Calculated properties

HISS predicts that a nitrogen–silicon divacancy ($\mathrm{V_{N}}$–$\mathrm{V_{Si}}$) in beta-Si$_3$N$_4$ (on the N site with 3 Si neighbours at a mean 1.74 Å, net spin 1 μB at charge 0 and 0 μB at charge -1, in a metastable form at charge 0) (remark: such values missed their lab check) has a PL band width W(0 K) for electron capture by the 0 state of 0.71 eV. HSE06 on r2SCAN geometries gives an O atom (bonded to 2 In and 1 Ga; 3.21 Å from the defect) at an O vacancy (charge 0; the missing O was bonded to 1 In, 1 Ga and 1 Zn; nearest metals Zn at 1.7 Å, Ga at 1.7 Å, In at 2.5 Å, Ga at 2.6 Å and In at 2.9 Å) in amorphous InGaZnO4 (remark: such values missed their lab check; a learned potential made the glass; includes a lasting rearrangement of the glass) a ¹⁷O quadrupolar coupling constant C_Q of 5.85 MHz. rev-vdW-DF2//r2SCAN+rVV10 gives the reaction Cd(hfac)2* → Cd vacancy + Cd(hfac)2(g) at a top Cd atom (originally bonded to 7 F) on CdF$_2$(111) (1.50 nm² cell) (remark: not checked against measurements) an energy required for desorption of the etch product of 2.77 eV. GGA-PBEsol predicts that Pd grown pseudomorphically on the clean ZrN(100) surface (remark: the same calculation in r2SCAN+rVV10 missed its lab check on wetting) has a film growth energy per atom for ML 1 with unstrained bulk metal as the reference (negative sign = wetting) of 0.59 eV, a layer-resolved formation energy per atom, ML 2, relative to unstrained bulk metal of -0.05 eV, a layer-resolved formation energy per atom, ML 3, relative to unstrained bulk metal of -0.02 eV, an excess surface energy of the monolayer-covered substrate over the bare substrate, bulk-metal reference of 0.90 J/m² and a binding energy per atom of the first monolayer relative to free atoms (positive = bound) of 3.86 eV. ωB97X-D3(BJ) gives the product complex of the gas-phase protolysis Mo(CH2CHCH2)Cp(CO)2 + HCl → Mo(CH2CHCH2)Cl(CO)2 + CpH (singlet) a H–C distance (bond formed in the reaction) of 1.10 Å and a MBO(H–C) for the bond formed during the reaction of 0.94. PBEsol on r2SCAN geometries gives the model's 4 O atoms bonded to three Al and one Mo in the amorphous Al2O3 in a stack of amorphous Al2O3 between Mo(110) electrodes (remark: atoms' shifts narrowly missed their lab check; one small model of the interface; the stack has a lower, rebuilt form; the shift's zero is unsure by a few tenths of an eV) a mean O 1s binding energy shift in the initial-state approximation, relative to the average binding energy in amorphous Al$_2$O$_3$ at 3–5.5 Å from the metal of 0.37 eV, a lowest initial-state O 1s chemical shift referenced to the mean peak position in amorphous Al$_2$O$_3$ between 3 and 5.5 Å from the metal of 0.27 eV and an upper end of the range of initial-state O 1s XPS shifts relative to the mean line 3 to 5.5 Å away from the metal in amorphous Al$_2$O$_3$ of 0.48 eV. r²SCAN predicts that C on As's site in cubic BAs [F-43m] (charge -1) has an onsite force constant Φ$_{ii}$ of the carbon atom along any direction of 19.0 eV/Å². r2SCAN+rVV10 gives anatase TiO$_2$ co-doped with 2 Al and 2 Ta on Ti sites per 8 formula units (lowest arrangement found, stress-free, space group C222) (remark: not checked against measurements) an effective CN of Ta atoms of 6, a maximum tantalum offset with respect to its site in the ideal structure of 0.00 Å, a mean aluminum–ligand distance of 1.904 Å, a shortest Al–X bond (X = any bonded atom) of 1.887 Å, an effective CN of Al atoms of 6 and a maximum aluminum offset with respect to its site in the ideal structure of 0.00 Å. HSE gives a Ge-site vacancy ($\mathrm{V_{Ge}}$) in alpha-quartz GeO$_2$ (charge -1, spin 1/2, about C1 symmetry, nucleus: Ge with 4 O at 1.74 to 1.77 Å, 1.77 Å from the atom with the most spin) (remark: this charge is never the stable one) a germanium-73 quadrupole coupling constant (QCC) of 7.03 MHz, an asymmetry parameter of the electric-field-gradient (EFG) tensor of 0.86, a net unpaired spin inside the atomic Voronoi polyhedron of -0.006 electrons, a l = 0 projected spin population in the atom's PAW sphere of -0.008 electrons, a N$_p$↑ − N$_p$↓ in the atom's PAW sphere of -0.013 electrons and a N$_d$↑ − N$_d$↓ in the atom's PAW sphere of 0.008 electrons. r2SCAN+rVV10 predicts that a surface O atom (bonded to H and Si, and to W of the adsorbate; donating an H bond to O; 0.3 Å below the adsorbate-free surface's top heavy atom) beside the adsorbed product of the step O-WF5* + Si2H6 → O-WHF4* + SiH2(SiH3)F (earlier: WF6 binds at O-H and loses F as HF) on α-cristobalite SiO$_2$(101) with 4.9 Q³ silanols/nm² (coverage 0.61 per nm²) (remark: the product may have lower forms) has a bond length d(O-H) of 0.98 Å, a bond length d(O-Si) of 1.66 Å, an interatomic distance of the O-W bond (substrate to adsorbate) of 2.55 Å and a H···A contact length of the donated hydrogen bond (A = O) of 2.05 Å. HSE06 on r2SCAN geometries predicts that diamond-structure Si (Fd-3m) in which Te replaces 0.781% of the atoms (N_Te = 3.9×10²⁰ cm⁻³) (periodic array of neutral dopants, at the undoped r2SCAN lattice, no spin-orbit coupling) (remark: not checked against measurements) has an E$_F$ − E$_C$ (rigid-band approximation, undoped host at the same electron concentration) of 0.243 eV and a D(E$_F$) for rigid bands of the pure host at matched electron density of 5.8e+21 per eV per cm³. DD-r2SCAN + one-dimensional multiphonon theory with HSE06 coupling gives interstitial Ta ($\mathrm{Ta_{i}}$) in m-HfO$_2$ (net spin 0 μB at charge +3 and 1 μB at charge +2) (remark: the spin is unsure; a lower electronic state was found; other routes probably dominate; such values missed their lab check badly, and real capture can be far faster) a direct nonradiative multiphonon electron capture cross section at room temperature, initial charge state +3 of 1.1e-20 cm².